Calculated properties

Compound, Symmetry, Method, Result, measured
Fe₃VP₄O₁₆, Pm, r2SCAN+U, calculated band gap 1.19 eV, -
Sb₈S₃, R3̄m, r2SCAN+rVV10, colour CIELAB (L*) 81; colour CIELAB (a*) -2; colour CIELAB (b*) -1; colour CIELAB (C*) 2, -
monoclinic GeP, -, r2SCAN+rVV10, shear modulus 27.3 GPa; Young's modulus 64.7 GPa; Poisson ratio 0.19; density 4.02 g/cm³; hydrostatic bulk modulus 19.2 GPa; universal anisotropy index 5.9, "GeP (tetragonal high-pressure phase (distorted NaCl), quenched, I4mm): density = 4.9 g/cm³ (X-ray density)"
Tl2CuCdCl6, I4/m, HSE06, calculated band gap 2.21 eV, -
W₂La₃N₆, I4/mmm, r2SCAN, "electrons per atom (filled shells, La 5d) 1.4; band centre from the Fermi level (filled shells, La 5d) -3.99 eV; electrons per atom (filled shells, La 4f) 0.2; band centre from the Fermi level (filled shells, La 4f) -2.89 eV; electrons per atom (filled shells, W 5d) 3.7; band centre from the Fermi level (filled shells, W 5d) -4.92 eV", -
AgCu₄, P4/nmm, r2SCAN, unscreened plasma energy of free electrons 8.69 eV; least unscreened plasma energy over polarisations 8.13 eV; plasmonic quality −ε1/ε2 at 633 nm 1.7; sunlight absorbed by an opaque piece 18 %; daylight through a 10 nm film 41 %; width of hyperbolic range 0.00 eV, -
KRb₂Cl₃, Immm, r2SCAN+rVV10, electron effective mass 0.44 m_e, -
In₆Sr₂Ba, P6/mmm, r2SCAN, quadrupole coupling size (In) 132 MHz; highest NQR line (In) 21.8 MHz, -
Hg₂CaK₃F₉, P3̄m1, r2SCAN, volume 18.1 Å³/atom, -
RbCH4, Pnma, r2SCAN+rVV10, states at the Fermi level 0.15 per eV per atom, -
L21 CrRu₂Si, -, r2SCAN, largest spin moment within a sphere 2.24 μB, -
Zn₄ScLa, P6/mmm, r2SCAN, "electrons per atom (filled shells, La 5d) 2.6; band centre from the Fermi level (filled shells, La 5d) -1.58 eV; electrons per atom (filled shells, La 4f) 0.1; band centre from the Fermi level (filled shells, La 4f) -1.12 eV; electrons per atom (filled shells, Sc 3d) 2.2; band centre from the Fermi level (filled shells, Sc 3d) -1.64 eV", -